Computed values

Crystal & Symmetry & Case & Functional & Result \\
\hline
TaCo4Al & P-3m1 & spins ferromagnetic & r²SCAN & density of states N(E) averaged over approximately EF ± 0.4 eV 0.982 states/eV per atom; spin polarization around the Fermi energy -37.62 %; maximum atom-resolved spin moment 1.875 μ_B \\
BN2Sc & No. 38 & - & rVV10 & density of states N(E) averaged over approximately EF ± 0.4 eV 0.229 states/eV per atom \\